With r²SCAN ΔSCF, we obtain for an In atom (neighbours O at 2.13, 2.13, 2.20 and 2.30 Å; H at 1.72 Å; nearest metal Zn at 3.19 Å; 1.72 Å from the defect) at interstitial H (charge -1; as H on metal; nearest metals In at 1.7 Å, Zn at 3.0 Å, Ga at 3.2 Å, Zn at 3.4 Å and Zn at 3.5 Å) in amorphous InGaZnO4 (cooled at 270 K/ps) (remark: not checked against measurements; a learned potential made the glass; usually not the lowest form at this charge; without the cell's charged background, about 0.2 eV higher per unit of positive charge) an In 3d BE shift vs. mean In BE of the defect-free film of -0.09 eV.